1. tetragonal SrNiGe3 (I4mm), neutral missing Ge atom (v_Ge) (6-fold site), 25-atom simulation cell: r²SCAN+SOC electronic density of states near the Fermi level (within about 0.4 eV) 0.374 states/eV per atom
2. trigonal RuCo5 (P-3m1), Ir on the Co site (Ir_Co) (site 4 of 5), 10% Ir doping: MS-B86bl electronic density of states near the Fermi level (within about 0.4 eV) 0.962 states/eV per atom, spin polarization near E_F -37.78 %, net magnetic moment of the simulation cell (spin only) 15.74 μ_B, largest on-site spin moment 1.867 μ_B
3. monoclinic Sc4AuSe3 (P2/c): r2SCAN ΔE_f -1.57 eV/atom
4. orthorhombic LaPd3Sn (Imma): PET-MAD-S 1.6 (machine-learned potential) K_0 85 GPa